Nb4Rh17Te4 in Cm; r2SCAN meta-GGA; bulk modulus 129 GPa
CuNiZrTe2 in P3m1; r²SCAN+rVV10; bulk modulus 82 GPa
Ti9SbS16 in P-3m1; r2SCAN meta-GGA; bulk modulus 57 GPa
ScTaC2 in P63/mmc; r2SCAN meta-GGA; bulk modulus 241 GPa
BaReO3 in Pm-3m; r2SCAN meta-GGA; bulk modulus 194 GPa
ordered HfZnGe0.5Si0.5 in Pmn21; r2SCAN meta-GGA; bulk modulus 133 GPa
Ru5Al8 in I4/mmm; r2SCAN meta-GGA; bulk modulus 192 GPa
Sn2GeMo3O12 in Pnma; r2SCAN meta-GGA; bulk modulus 18 GPa